DFT results

We ran RPBE on the monoclinic AlSc₂N₃ (010) surface (C2/c, monoclinic) (9.3 Å thick layer) and found that its electron affinity χ is 2.9 eV.
We ran DFT-PBE on a neutral O interstitial in monoclinic TiHfB₂ (P2₁/m, monoclinic) (32-atom supercell) and found that its maximum atomic displacement in the host lattice is 0.367 Å.
When monoclinic Ga₃InP₄ (Cm, monoclinic) is calculated with DFT-PBEsol, the effective mass of electrons is 0.11 m_0.
When a neutral Mo vacancy (site 2 of 2) in NbWMo2S8 (P3m1) (36-atom cell) is calculated with rev-vdW-DF2, the mean density of states in a window of roughly ±0.4 eV centred on E_F is 0.427 states/eV per atom.
When a neutral missing Mg atom (site 2 of 2) in trigonal Mg₃H₄O₅ (P3̄m1, trigonal) (relative to the pure elements, supercell of 48 atoms) is calculated with r2SCAN+rVV10 (remark: doubtful: it includes the strain energy of another functional's geometry), the E_f is 10.5 eV.
When tetragonal LaGeSi (I4̄m2, tetragonal) is calculated with SevenNet-l3i5 (machine-learned potential), the G_Hill is 16.56 GPa, the VRH Young's modulus is 45.79 GPa, the stiffness matrix element C11 is 82.95 GPa, the stiffness matrix element C12 is 52.74 GPa, the stiffness matrix element C13 is 57.02 GPa and the stiffness matrix element C33 is 83.70 GPa.
When ScGaO3 (P63/mmc) is calculated with DFT-PBE (remark: doubtful: it includes the strain energy of another functional's geometry), the ΔH_f is -2.6 eV/atom.
When Sb substituting for Mo in WMoSSe3 (P3m1) (1 in 4) is calculated with PBE+D3(BJ), the total magnetization of the cell is 0.998 μB and the highest spin moment of any atom is 0.227 μB.